{"compound": "a free-standing (110) film of 6 cation layers cut from tetragonal (P42/nmc) HfO2", "system": "indexed on a 3.6 × 3.6 × 5.2 Å cell, with 4 H2O taken up on each face per 26 Å² cell", "method": "r2SCAN on r2SCAN+rVV10 geometries", "remark": "not checked against measurements", "relative energy (references: bulk monoclinic P21/c and free H₂O, 0 K) [meV per cation]": -147.0, "energy of the parent bulk crystal relative to the bulk monoclinic (P21/c) phase [meV per cation]": 147.5}
{"compound": "M-phase (P21/c) Hf₀.₅Zr₀.₅O₂ (001) film with 6 layers of metal ions and vacuum on both sides", "system": "alternating planes of hafnium and zirconium, uptake of 3 H₂O per 27 Å² cell on each face", "method": "r2SCAN+rVV10", "remark": "not checked against measurements", "relative energy (references: bulk monoclinic P21/c and free H₂O, 0 K) [meV per cation]": -141.4, "energy of the parent bulk crystal relative to the bulk monoclinic (P21/c) phase [meV per cation]": 0.4}